An O atom (of a hydroxyl; neighbours Ga at 2.09 Å (which has 5 O), Ga at 2.10 Å (5 O), Zn at 2.15 Å (4 O); H at 0.968 Å; 0.97 Å from the defect) at interstitial H (charge +1; as a hydroxyl; nearest metals Ga at 2.4 Å, Ga at 2.5 Å, Ga at 2.5 Å, Ga at 2.6 Å and Zn at 2.8 Å) in amorphous InGaZnO4 of low density (5.24 g/cm³) was studied in DFT (r2SCAN) (remark: not checked against measurements; a learned potential made the glass; without the cell's charged background, about 0.2 eV higher per unit of positive charge; with the core hole its sign may differ), where its initial-state ΔBE(O 1s) vs. the O mean in the defect-free film equals 1.03 eV and its O 1s BE shift (initial state only, same atom, defective minus pristine) equals 1.65 eV. Within DD-PBE0 on HSE06 geometries, the C_O-Sn_Si associate in quartz (silica) (P3₂21) (charge +1, spin 1/2, about C1 symmetry, nucleus: O with 1 C at 1.42 Å, 1 Si at 1.70 Å and 1 Sn at 2.30 Å, part of the defect, 1.42 Å from the atom with the most spin) (remark: this charge is never the stable one) is found to have an isotropic ¹⁷O HFCC of -1.71 MHz, a ¹⁷O anisotropic HFCC A_aniso (A∥ = A_iso + 2A_aniso) of -9.74 MHz, a ¹⁷O CQ of -8.88 MHz and a spin density integrated over the atom's Voronoi cell of 0.053 electrons.